Calculations on the aqueous cleavage of the Si-Cl bond of Si(OH)3-Cl by F⁻ (3 further explicit waters, etchant at 1 mol/L, associative path) with PBE0-D3(BJ)/SMD//B3LYP-D4 (remark: this method missed its lab check) yield a Gibbs free energy of the reactant complex relative to the separated reactants at 25 °C of 0.3 kJ mol⁻¹, a Gibbs free energy change at 25 °C from the separated reactants to transition state 1 (Si-F bond-forming step) of 30.2 kJ mol⁻¹, a relative Gibbs energy of the intermediate adduct (25 °C, separated reactants taken as zero) of -2.6 kJ mol⁻¹, a Gibbs free energy of TS2 (Si–Cl bond cleavage) relative to the separated reactants at 25 °C of 0.2 kJ mol⁻¹ and a Gibbs energy ΔG of the post-reactive complex relative to the reactants at infinite separation (25 °C) of -76.0 kJ mol⁻¹. With LC-ωPBE-D3(BJ)/SMD//B3LYP-D4, we obtain for the aqueous oxidation of the Si-Ge bond of Si(GeH3)2F-GeH3 (a cluster model of SiGe) by peracetic acid (3 further explicit waters, etchant at 1 mol/L, multistep oxidation) (remark: this method missed its lab check) a Gibbs free energy of the reactant complex relative to the separated reactants at 25 °C of 21.6 kJ mol⁻¹, a relative Gibbs energy of the intermediate adduct (25 °C, separated reactants taken as zero) of 48.2 kJ mol⁻¹, a Gibbs energy of the second transition state relative to the separated reactants (Ge-O forms, Si-Ge breaks, O-O breaks and 2 H transfers, 25 °C) of 99.0 kJ/mol and a Gibbs energy ΔG of the post-reactive complex relative to the reactants at infinite separation (25 °C) of -430.4 kJ mol⁻¹. Calculations on the aqueous oxidation of the Si-H bond of Si(OSiH3)3-H (a cluster model of silicon's native oxide) by peracetic acid with HF (3 additional explicit water molecules, 1 M preassociated etchant, stepwise oxidation) with PBE0-D3(BJ)/SMD//B3LYP-D4 (remark: this method missed its lab check) yield a Gibbs free energy of the reactant complex relative to the separated reactants at 25 °C of 30.7 kJ mol⁻¹, a relative Gibbs energy of the intermediate adduct (25 °C, separated reactants taken as zero) of 71.1 kJ mol⁻¹, a Gibbs energy of the second transition state relative to the separated reactants (H-O forms, Si-H breaks, O-O breaks and 2 H transfers, 25 °C) of 96.1 kJ/mol and a Gibbs energy ΔG of the post-reactive complex relative to the reactants at infinite separation (25 °C) of -428.5 kJ mol⁻¹. Calculations on the GeH(SiH3)2-H + CH3CO3H reaction in water (Ge-H bond oxidation, SiGe cluster model) (one-step oxidation, [etchant] = 1 M, 3 extra explicit H2O) with PBE0-D3(BJ)/SMD//B3LYP-D4 (remark: this method missed its lab check) yield a Gibbs free energy of the reactant complex relative to the separated reactants at 25 °C of 22.9 kJ mol⁻¹, a ΔG(separated reactants → TS) at 25 °C with Ge–O/H–O forming, Ge–H/O–O breaking and 2 H transferring of 101.7 kJ mol⁻¹ and a Gibbs energy ΔG of the post-reactive complex relative to the reactants at infinite separation (25 °C) of -331.5 kJ mol⁻¹. With PBE0-D3(BJ)/SMD//B3LYP-D4, we obtain for aqueous-phase Si–F hydrolysis of SiH3-F by H2O (in neat water with 3 additional explicit waters, associative route) (remark: this method missed its lab check) a Gibbs free energy of the reactant complex relative to the separated reactants at 25 °C of 19.7 kJ mol⁻¹, a relative Gibbs energy of intermediate 1 (adduct, 25 °C, separated reactants = 0) of 17.2 kJ mol⁻¹, a second-intermediate free energy referenced to the free reactants (adduct, 25 °C) of 55.8 kJ mol⁻¹ and a Gibbs energy ΔG of the post-reactive complex relative to the reactants at infinite separation (25 °C) of 18.3 kJ mol⁻¹. With r²SCAN-D4/SMD//B3LYP-D4, we obtain for hydrolytic Si–N scission by the acid H3O⁺(aq) in a Si(NH2)(OH)2-N(SiH3)2 cluster representing silicon nitride (3 extra explicit H2O, [etchant] = 1 M, associative pathway) (remark: this method missed its lab check) a Gibbs free energy of the reactant complex relative to the separated reactants at 25 °C of -12.0 kJ mol⁻¹, a Gibbs free energy change at 25 °C from the separated reactants to transition state 1 (Si-O bond-forming step) of 5.9 kJ mol⁻¹, a relative Gibbs energy of intermediate 1 (adduct, 25 °C, separated reactants = 0) of -3.7 kJ mol⁻¹, a second-intermediate free energy referenced to the free reactants (adduct, 25 °C) of 1.7 kJ mol⁻¹, a Gibbs free energy change at 25 °C from the isolated reactants to the third transition state (transfer of hydrogen) of 16.5 kJ mol⁻¹ and a ΔG(INT3, adduct) vs. separated reactants at 25 °C of -11.5 kJ mol⁻¹. Calculations on Si–O bond cleavage in SiF3-OB(OH)2 (a borosilicate glass cluster model) by HF2⁻ in aqueous solution (3 extra explicit H2O, [etchant] = 1 M, associative pathway) with r²SCAN-D4/SMD//B3LYP-D4 (remark: this method missed its lab check) yield a Gibbs free energy of the reactant complex relative to the separated reactants at 25 °C of 8.4 kJ mol⁻¹, a relative Gibbs energy of intermediate 1 (adduct, 25 °C, separated reactants = 0) of -36.3 kJ mol⁻¹, a ΔG‡ of TS2 (Si–O bond making with H transfer, 25 °C) measured from the separated reactants of -14.0 kJ mol⁻¹, a second-intermediate free energy referenced to the free reactants (adduct, 25 °C) of -33.3 kJ mol⁻¹, a ΔG(separated reactants → TS3) at 25 °C with 2 H transfers in TS3 of -33.3 kJ mol⁻¹ and a ΔG(INT3, adduct) vs. separated reactants at 25 °C of -29.9 kJ mol⁻¹. With LC-ωPBE-D3(BJ)/SMD//B3LYP-D4, we obtain for the aqueous cleavage of the Si-O bond of Si(OH)F2-OSi(OH)3 (a cluster model of SiO2) by water (3 further explicit waters, in pure water, associative path) (remark: this method missed its lab check) a Gibbs free energy of the reactant complex relative to the separated reactants at 25 °C of -2.0 kJ mol⁻¹, a Gibbs free energy change at 25 °C from the separated reactants to transition state 1 (Si-O bond-forming step) of 30.0 kJ mol⁻¹, a relative Gibbs energy of intermediate 1 (adduct, 25 °C, separated reactants = 0) of 17.7 kJ mol⁻¹, a G(TS2) − G(separated reactants) for H transfer at 25 °C of 25.9 kJ mol⁻¹, a second-intermediate free energy referenced to the free reactants (adduct, 25 °C) of 21.6 kJ mol⁻¹ and a Gibbs free energy change at 25 °C from the isolated reactants to the third transition state (transfer of hydrogen) of 35.2 kJ mol⁻¹. Calculations on the Ga–O bond-breaking step in the wet etching of Ga2O3 (modeled by the Ga(OH)2(H2O)-OGa(OH)2(H2O) cluster) by CH3COOH(aq) (3 additional explicit H₂O, etchant at 1 mol L⁻¹, path starting with binding of the new group at the metal center) with r²SCAN-D4/SMD//B3LYP-D4 (remark: this method missed its lab check; includes the metal's uptake of water; the metal may hold too few waters; forms with a further bridge, which can be much lower, were left out) yield a Gibbs free energy of the reactant complex relative to the separated reactants at 25 °C of -14.7 kJ mol⁻¹, a Gibbs free energy of the first transition state (Ga-O bond formation and H transfer) relative to the separated reactants at 25 °C of -5.8 kJ mol⁻¹, a Gibbs free energy of the intermediate (bond intact, new non-water ligand on the metal) relative to the separated reactants at 25 °C of -35.1 kJ mol⁻¹, a Gibbs free energy of TS2 (Ga–O bond cleavage) relative to the separated reactants at 25 °C of 7.6 kJ mol⁻¹ and a Gibbs energy ΔG of the post-reactive complex relative to the reactants at infinite separation (25 °C) of -12.5 kJ mol⁻¹. Calculations on the cleavage of the Si–H bond in the SiGe cluster model SiH(GeH3)F–H by HF in aqueous solution (3 extra explicit H2O, [etchant] = 1 M, associative pathway) with PBE0-D3(BJ)/SMD//B3LYP-D4 (remark: this method missed its lab check) yield a Gibbs free energy of the reactant complex relative to the separated reactants at 25 °C of 29.9 kJ mol⁻¹, a Gibbs free energy change at 25 °C from the separated reactants to transition state 1 (Si-F bond-forming step) of 32.7 kJ mol⁻¹, a relative Gibbs energy of the intermediate adduct (25 °C, separated reactants taken as zero) of 26.9 kJ mol⁻¹, a relative Gibbs energy of TS2 (Si-H cleavage and H transfer, 25 °C, separated reactants = 0) of 57.2 kJ mol⁻¹ and a Gibbs energy ΔG of the post-reactive complex relative to the reactants at infinite separation (25 °C) of -54.2 kJ mol⁻¹. Calculations on the aqueous cleavage of the B-O bond of [B(OH)2F-OSiH3]⁻ (a cluster model of borosilicate glass) by acid hydrolysis with H3O⁺ (extra explicit H2O: 3, etchant: 1 mol/L, mechanism: dissociative) with LC-ωPBE-D3(BJ)/SMD//B3LYP-D4 (remark: this method missed its lab check) yield a Gibbs free energy of the reactant complex relative to the separated reactants at 25 °C of -5.8 kJ mol⁻¹, a Gibbs energy of the first transition state relative to the separated reactants (B-O breaks, 25 °C) of 32.4 kJ/mol, a Gibbs free energy of the intermediate (bond cleaved, nothing in its place) relative to the separated reactants at 25 °C of 9.6 kJ mol⁻¹, a ΔG of TS2 vs. separated reactants (B–O formation, 25 °C) of 32.1 kJ mol⁻¹ and a Gibbs energy ΔG of the post-reactive complex relative to the reactants at infinite separation (25 °C) of 7.8 kJ mol⁻¹. Calculations on the reaction in water in which HF, acting with HCl, cleaves the Si–O bond of a Si(OSiH3)(OH)2-OSiH3 cluster used to model SiO2 (associative reaction path, 1 M etchant as a preformed complex, 3 added explicit waters) with ωB97M-V/C-PCM//B3LYP-D4 (remark: this method missed its lab check) yield a Gibbs free energy of the reactant complex relative to the separated reactants at 25 °C of 16.6 kJ mol⁻¹, a ΔG(separated reactants → TS1) for Si-F formation with 3 H transfers at 25 °C of 62.7 kJ mol⁻¹, a relative Gibbs energy of intermediate 1 (adduct, 25 °C, separated reactants = 0) of 23.6 kJ mol⁻¹, a second-intermediate free energy referenced to the free reactants (adduct, 25 °C) of 33.7 kJ mol⁻¹, a ΔG(INT3, adduct) vs. separated reactants at 25 °C of 31.6 kJ mol⁻¹ and a ΔG‡ of TS4 (Si–O bond scission) measured from the separated reactants at 25 °C of 32.0 kJ mol⁻¹. Calculations on the aqueous cleavage of the Si-H bond of Si(SiH3)3-H (a cluster model of silicon) by H2F3⁻ (3 further explicit waters, etchant at 1 mol/L, associative path) with ωB97M-V/C-PCM//B3LYP-D4 (remark: this method missed its lab check) yield a Gibbs free energy of the reactant complex relative to the separated reactants at 25 °C of 37.2 kJ mol⁻¹, a ΔG(separated reactants → TS1) for Si-F formation with 3 H transfers at 25 °C of 91.9 kJ mol⁻¹, a relative Gibbs energy of the intermediate adduct (25 °C, separated reactants taken as zero) of 74.0 kJ mol⁻¹, a relative Gibbs energy of TS2 (Si-H cleavage and H transfer, 25 °C, separated reactants = 0) of 96.8 kJ mol⁻¹ and a Gibbs energy ΔG of the post-reactive complex relative to the reactants at infinite separation (25 °C) of -20.3 kJ mol⁻¹. Calculations on the aqueous cleavage of the Ge-Ge bond of Ge(GeH3)(OH)2-GeH3 (a cluster model of germanium) by H2F3⁻ (3 further explicit waters, etchant at 1 mol/L, associative path) with LC-ωPBE-D3(BJ)/SMD//B3LYP-D4 (remark: this method missed its lab check) yield a Gibbs free energy of the reactant complex relative to the separated reactants at 25 °C of 29.9 kJ mol⁻¹, a Gibbs free energy change at 25 °C from the separated reactants to transition state 1 (Ge-F bond-forming step) of 56.0 kJ mol⁻¹, a relative Gibbs energy of intermediate 1 (adduct, 25 °C, separated reactants = 0) of 48.0 kJ mol⁻¹, a free energy of the second transition state (Ge–Ge bond breaking) with respect to the isolated reactants at 25 °C of 138.8 kJ mol⁻¹, a ΔG(separated reactants → Int2) at 25 °C, with the bond cleaved and a new substituent on the central atom of 129.6 kJ mol⁻¹ and a ΔG(separated reactants → TS3) at 25 °C with 2 H transfers in TS3 of 133.1 kJ mol⁻¹. Calculations on aqueous-phase H3PO4 attack on a GeH(GeH3)2–H cluster representing germanium with cleavage of the Ge–H bond (direct mechanism with no adduct intermediate, 3 additional explicit waters, etchant concentration 1 mol/L) with LC-ωPBE-D3(BJ)/SMD//B3LYP-D4 (remark: this method missed its lab check) yield a Gibbs free energy of the reactant complex relative to the separated reactants at 25 °C of 28.6 kJ mol⁻¹, a Gibbs energy of activation Δ‡G from separated reactants (germanium–oxygen bond formation, germanium–hydrogen bond cleavage and 3 hydrogen transfers, T = 25 °C) of 150.5 kJ mol⁻¹ and a Gibbs energy ΔG of the post-reactive complex relative to the reactants at infinite separation (25 °C) of 15.0 kJ mol⁻¹. Calculations on the aqueous-phase reaction of HF with SiF3-SiH3 (Si cluster model) that breaks the Si-Si bond (3 extra explicit H2O, [etchant] = 1 M, associative pathway) with DLPNO-CCSD(T)/CBS//B3LYP-D4 plus ωB97M-V/SMD solvation (remark: this method missed its lab check) yield a Gibbs free energy of the reactant complex relative to the separated reactants at 25 °C of 26.2 kJ mol⁻¹, a ΔG(separated reactants → TS1) for Si-F formation with 2 H transfers at 25 °C of 38.3 kJ mol⁻¹, a relative Gibbs energy of the intermediate adduct (25 °C, separated reactants taken as zero) of 17.1 kJ mol⁻¹, a Gibbs energy of the second transition state relative to the separated reactants (Si-O forms, Si-Si breaks and H transfer, 25 °C) of 111.9 kJ/mol and a Gibbs energy ΔG of the post-reactive complex relative to the reactants at infinite separation (25 °C) of -95.0 kJ mol⁻¹. With DLPNO-CCSD(T)/CBS//B3LYP-D4 plus ωB97M-V/SMD solvation, we obtain for the cleavage of the Si–H bond in the SiH2(GeH3)–H cluster model of SiGe by HF2⁻ in aqueous solution (3 extra explicit H2O, [etchant] = 1 M, associative pathway) (remark: this method missed its lab check) a Gibbs free energy of the reactant complex relative to the separated reactants at 25 °C of 31.7 kJ mol⁻¹, a Gibbs free energy change at 25 °C from the separated reactants to transition state 1 (Si-F bond-forming step) of 66.0 kJ mol⁻¹, a relative Gibbs energy of the intermediate adduct (25 °C, separated reactants taken as zero) of 56.8 kJ mol⁻¹, a relative Gibbs energy of TS2 (Si-H cleavage and H transfer, 25 °C, separated reactants = 0) of 81.1 kJ mol⁻¹ and a Gibbs energy ΔG of the post-reactive complex relative to the reactants at infinite separation (25 °C) of -49.8 kJ mol⁻¹. Calculations on aqueous-phase scission of the silicon–oxygen bond in Si(OSiH3)(OH)2-OSiH3 (a molecular model for SiO2) by the F⁻ ion (3 extra explicit H2O, [etchant] = 1 M, associative pathway) with ωB97M-V/C-PCM//B3LYP-D4 (remark: this method missed its lab check) yield a Gibbs free energy of the reactant complex relative to the separated reactants at 25 °C of 12.3 kJ mol⁻¹, a Gibbs free energy change at 25 °C from the separated reactants to transition state 1 (Si-F bond-forming step) of 34.0 kJ mol⁻¹, a relative Gibbs energy of the intermediate adduct (25 °C, separated reactants taken as zero) of 22.3 kJ mol⁻¹, a Gibbs free energy of TS2 (Si–O bond cleavage) relative to the separated reactants at 25 °C of 56.3 kJ mol⁻¹ and a Gibbs energy ΔG of the post-reactive complex relative to the reactants at infinite separation (25 °C) of 31.7 kJ mol⁻¹. Calculations on the Si–N bond-breaking reaction between HF2⁻ and a cluster mimicking silicon nitride (Si(NH2)2F-NHSiH3) under aqueous conditions (2 extra explicit H2O, [etchant] = 1 M, associative pathway) with ωB97M-V/C-PCM//B3LYP-D4 (remark: this method missed its lab check) yield a Gibbs free energy of the reactant complex relative to the separated reactants at 25 °C of 28.0 kJ mol⁻¹, a Gibbs free energy change at 25 °C from the separated reactants to transition state 1 (Si-F bond-forming step) of 49.5 kJ mol⁻¹, a relative Gibbs energy of intermediate 1 (adduct, 25 °C, separated reactants = 0) of 12.6 kJ mol⁻¹, a G_rel of the 2nd TS (2 H transfers, T = 25 °C, zero at isolated reactants) of 12.3 kJ mol⁻¹, a second-intermediate free energy referenced to the free reactants (adduct, 25 °C) of -23.9 kJ mol⁻¹ and a Gibbs free energy of TS3 (Si-F bond formation) relative to the separated reactants at 25 °C of 36.7 kJ mol⁻¹. Calculations on HF/AcOH-induced Si–O scission in Si(OH)2F-OSiH3 (a cluster mimicking SiO2) in aqueous medium (associative reaction path, 1 M etchant as a preformed complex, 3 added explicit waters) with ωB97M-V/SMD//B3LYP-D4 (remark: this method missed its lab check) yield a Gibbs free energy of the reactant complex relative to the separated reactants at 25 °C of 21.8 kJ mol⁻¹, a Gibbs free energy change at 25 °C from the separated reactants to transition state 1 (Si-F bond-forming step) of 42.2 kJ mol⁻¹, a relative Gibbs energy of intermediate 1 (adduct, 25 °C, separated reactants = 0) of 14.0 kJ mol⁻¹, a G(TS2) − G(separated reactants) for H transfer at 25 °C of 29.7 kJ mol⁻¹, a second-intermediate free energy referenced to the free reactants (adduct, 25 °C) of 28.6 kJ mol⁻¹ and a free energy at 25 °C of the third activated complex (cleavage of the Si-O bond) with the separated reactants taken as zero of 29.4 kJ mol⁻¹. With r²SCAN-D4/SMD//B3LYP-D4, we obtain for HF2⁻-induced Si–Si bond breaking in water at SiH-Si underneath the dimer of the H-passivated Si9 cage mimicking Si(100) (direct mechanism with no adduct intermediate, 3 additional explicit waters, etchant concentration 1 mol/L) (remark: this method missed its lab check) a Gibbs free energy of the reactant complex relative to the separated reactants at 25 °C of 30.4 kJ mol⁻¹, a Gibbs free energy of the first transition state (Si-F bond formation and Si-Si bond cleavage) relative to the separated reactants at 25 °C of 112.5 kJ mol⁻¹, a Gibbs free energy change from the separated reactants to the bond-cleaved intermediate bearing a new group on the central atom at 25 °C of 89.4 kJ mol⁻¹, a G_rel of the 2nd TS (2 H transfers, T = 25 °C, zero at isolated reactants) of 96.6 kJ mol⁻¹ and a Gibbs energy ΔG of the post-reactive complex relative to the reactants at infinite separation (25 °C) of -40.7 kJ mol⁻¹. With r²SCAN-D4/SMD//B3LYP-D4, we obtain for the aqueous cleavage of the Si-Si bond of Si(BH3⁻)(SiH3)(OH)-SiH3 (a cluster model of silicon with boron) by OH⁻ (3 further explicit waters, etchant at 1 mol/L, associative path) (remark: this method missed its lab check; continuum solvation is poor at so high a charge) a Gibbs free energy of the reactant complex relative to the separated reactants at 25 °C of 3.9 kJ mol⁻¹, a Gibbs free energy change at 25 °C from the separated reactants to transition state 1 (Si-O bond-forming step) of 73.8 kJ mol⁻¹, a relative Gibbs energy of intermediate 1 (adduct, 25 °C, separated reactants = 0) of 66.0 kJ mol⁻¹, a ΔG(separated reactants → Int2) at 25 °C, with the bond cleaved and a new substituent on the central atom of 19.0 kJ mol⁻¹, a Gibbs free energy change at 25 °C from the isolated reactants to the third transition state (transfer of hydrogen) of 12.4 kJ mol⁻¹ and a Gibbs energy ΔG of the post-reactive complex relative to the reactants at infinite separation (25 °C) of -67.6 kJ mol⁻¹. Calculations on Sn-O bond breaking by H2O in the water-solvated Sn(OH)3-OSn(OH)3 cluster model of SnO2 (hydrolytic cleavage in neat water with 2 additional explicit waters) with ωB97M-V/C-PCM//B3LYP-D4 (remark: this method missed its lab check; includes the metal's uptake of water; the metal may hold too few waters; forms with a further bridge, which can be much lower, were left out) yield a Gibbs free energy of the reactant complex relative to the separated reactants at 25 °C of -81.6 kJ mol⁻¹ and a Gibbs energy ΔG of the post-reactive complex relative to the reactants at infinite separation (25 °C) of -33.6 kJ mol⁻¹. Calculations on the reaction in which HF2⁻ cleaves the Ti–N bond of Ti(OH)3-NHTi(OH)3, a model fragment of an oxidised titanium nitride surface, in an aqueous medium (3 additional explicit H₂O, etchant at 1 mol L⁻¹, path starting with binding of the new group at the metal center) with r²SCAN-D4/SMD//B3LYP-D4 (remark: this method missed its lab check; includes the metal's uptake of water; the metal may hold too few waters; forms with a further bridge, which can be much lower, were left out) yield a Gibbs free energy of the reactant complex relative to the separated reactants at 25 °C of -25.5 kJ mol⁻¹, a Gibbs free energy change at 25 °C from the separated reactants to transition state 1 (Ti-F bond-forming step) of -1.5 kJ mol⁻¹, a relative Gibbs energy of intermediate 1 (bond intact, new group other than H2O on the metal center, 25 °C, separated reactants = 0) of -48.1 kJ mol⁻¹, a ΔG of TS2 vs. separated reactants (Ti–F formation, 25 °C) of -36.9 kJ mol⁻¹, a ΔG of the second intermediate vs. separated reactants (bond intact, new ligand other than H2O on the metal, 25 °C) of -88.4 kJ mol⁻¹ and a free energy at 25 °C of the third activated complex (cleavage of the Ti-N bond) with the separated reactants taken as zero of -58.6 kJ mol⁻¹. Calculations on the SiH(OSiH3)2–OSiH3 + HF2⁻ reaction in water (Si–O cleavage, cluster model of HSQ) (3 further explicit waters, etchant at 1 mol/L) with LC-ωPBE-D3(BJ)/SMD//B3LYP-D4 (remark: this method missed its lab check) yield a Gibbs free energy of the reactant complex relative to the separated reactants at 25 °C of 43.8 kJ mol⁻¹ and a Gibbs energy ΔG of the post-reactive complex relative to the reactants at infinite separation (25 °C) of 22.3 kJ mol⁻¹. Calculations on the attack of HF2⁻, accompanied by NH4⁺, that cleaves the Ta–O bond of TaO(OH)2-OTaO(OH)2 (a molecular model of Ta2O5) in water (via initial addition of the incoming ligand to the metal, 1 M etchant as a preformed complex, 3 added explicit waters) with PBE0-D3(BJ)/SMD//B3LYP-D4 (remark: this method missed its lab check; includes the metal's uptake of water; the metal may hold too few waters; forms with a further bridge, which can be much lower, were left out) yield a Gibbs free energy of the reactant complex relative to the separated reactants at 25 °C of -39.2 kJ mol⁻¹, a Gibbs free energy change at 25 °C from the separated reactants to transition state 1 (Ta-F bond-forming step) of -28.2 kJ mol⁻¹, a relative Gibbs energy of intermediate 1 (bond intact, new group other than H2O on the metal center, 25 °C, separated reactants = 0) of -90.3 kJ mol⁻¹, a ΔG of TS2 vs. separated reactants (Ta–F formation, 25 °C) of -65.1 kJ mol⁻¹, a ΔG of the second intermediate vs. separated reactants (bond intact, new ligand other than H2O on the metal, 25 °C) of -129.3 kJ mol⁻¹ and a ΔG(separated reactants → TS3) at 25 °C with 3 H transfers in TS3 of -81.6 kJ mol⁻¹. Calculations on the aqueous oxidation of the Si-H bond of Si(OSiH3)3-H (a cluster model of silicon's native oxide) by H2O2 with HCl (3 additional explicit water molecules, 1 M preassociated etchant, stepwise oxidation) with r²SCAN-D4/SMD//B3LYP-D4 (remark: this method missed its lab check) yield a Gibbs free energy of the reactant complex relative to the separated reactants at 25 °C of 37.2 kJ mol⁻¹, a relative Gibbs energy of the intermediate adduct (25 °C, separated reactants taken as zero) of 79.4 kJ mol⁻¹, a ΔG(isolated reactants → TS2) at 25 °C (H-O forms while Si-H and O-O break in TS2) of 85.1 kJ mol⁻¹ and a Gibbs energy ΔG of the post-reactive complex relative to the reactants at infinite separation (25 °C) of -436.5 kJ mol⁻¹. With DLPNO-CCSD(T)/CBS//B3LYP-D4 plus ωB97M-V/SMD solvation, we obtain for the aqueous cleavage of the Si-Si bond of SiH(SiH3)2-SiH3 (a cluster model of silicon) by NH3 (3 further explicit waters, etchant at 1 mol/L, direct path with no adduct) (remark: this method missed its lab check) a Gibbs free energy of the reactant complex relative to the separated reactants at 25 °C of 32.6 kJ mol⁻¹, a Gibbs energy of the transition state relative to the separated reactants (Si-N forms, Si-Si breaks and H transfer, 25 °C) of 158.2 kJ/mol and a Gibbs energy ΔG of the post-reactive complex relative to the reactants at infinite separation (25 °C) of 21.1 kJ mol⁻¹. With ωB97M-V/SMD//B3LYP-D4, we obtain for the aqueous cleavage of the Si-O bond of Si(CH2Cl)(OH)2-OSiH3 (a cluster model of a low-k film or a silane's monolayer) by HF with H3O⁺ (associative reaction path, 1 M etchant as a preformed complex, 3 added explicit waters) (remark: this method missed its lab check) a Gibbs free energy of the reactant complex relative to the separated reactants at 25 °C of 21.3 kJ mol⁻¹, a ΔG(separated reactants → TS1) for Si-F formation with 3 H transfers at 25 °C of 68.3 kJ mol⁻¹, a relative Gibbs energy of intermediate 1 (adduct, 25 °C, separated reactants = 0) of 22.6 kJ mol⁻¹, a second-intermediate free energy referenced to the free reactants (adduct, 25 °C) of 42.2 kJ mol⁻¹, a Gibbs free energy change at 25 °C from the isolated reactants to the third transition state (transfer of hydrogen) of 43.7 kJ mol⁻¹ and a ΔG(INT3, adduct) vs. separated reactants at 25 °C of 39.0 kJ mol⁻¹. Calculations on the wet-etch reaction in which aqueous HF2⁻ breaks the Si-Si bond of silicon modeled as a Si(OH)F2-SiH3 cluster (3 extra explicit H2O, [etchant] = 1 M, associative pathway) with DLPNO-CCSD(T)/CBS//B3LYP-D4 plus ωB97M-V/SMD solvation (remark: this method missed its lab check) yield a Gibbs free energy of the reactant complex relative to the separated reactants at 25 °C of 22.7 kJ mol⁻¹, a Gibbs free energy of the first transition state (Si-F bond formation and H transfer) relative to the separated reactants at 25 °C of 29.3 kJ mol⁻¹, a relative Gibbs energy of intermediate 1 (adduct, 25 °C, separated reactants = 0) of 4.2 kJ mol⁻¹, a Gibbs free energy of TS2 (Si–F bond formation and 3 H transfers) relative to the separated reactants at 25 °C of 50.5 kJ mol⁻¹, a second-intermediate free energy referenced to the free reactants (adduct, 25 °C) of -3.9 kJ mol⁻¹ and a Gibbs energy of the third transition state relative to the separated reactants (Si-Si breaks, 25 °C) of 58.3 kJ/mol. With r²SCAN-D4/SMD//B3LYP-D4, we obtain for Ga–N bond cleavage in Ga(OH)2(H2O)-NHGa(OH)2(H2O) (a cluster model of GaN) by HF together with H3O⁺ in aqueous solution (via initial addition of the incoming ligand to the metal, 1 M etchant as a preformed complex, 3 added explicit waters) (remark: this method missed its lab check; includes the metal's uptake of water; the metal may hold too few waters; forms with a further bridge, which can be much lower, were left out) a Gibbs free energy of the reactant complex relative to the separated reactants at 25 °C of -38.0 kJ mol⁻¹, a Gibbs free energy change at 25 °C from the separated reactants to transition state 1 (Ga-F bond-forming step) of -12.7 kJ mol⁻¹, a Gibbs free energy of the intermediate (bond intact, new non-water ligand on the metal) relative to the separated reactants at 25 °C of -64.1 kJ mol⁻¹, a Gibbs free energy of TS2 (Ga–N bond cleavage) relative to the separated reactants at 25 °C of 13.4 kJ mol⁻¹ and a Gibbs energy ΔG of the post-reactive complex relative to the reactants at infinite separation (25 °C) of -74.1 kJ mol⁻¹. Calculations on the cleavage of the Ge–H bond in the GeH(SiH3)F–H cluster model of SiGe by HF2⁻ in aqueous solution (3 extra explicit H2O, [etchant] = 1 M, associative pathway) with r²SCAN-D4/SMD//B3LYP-D4 (remark: this method missed its lab check) yield a Gibbs free energy of the reactant complex relative to the separated reactants at 25 °C of 13.3 kJ mol⁻¹, a relative Gibbs energy of the intermediate adduct (25 °C, separated reactants taken as zero) of 13.1 kJ mol⁻¹, a relative Gibbs energy of TS2 (Ge-H cleavage and H transfer, 25 °C, separated reactants = 0) of 99.0 kJ mol⁻¹ and a Gibbs energy ΔG of the post-reactive complex relative to the reactants at infinite separation (25 °C) of -14.2 kJ mol⁻¹.